1. Cl6 Cr1 In1 Sn1 (P3): vdW-DF-cx magnetization M 0.33 μ_B/atom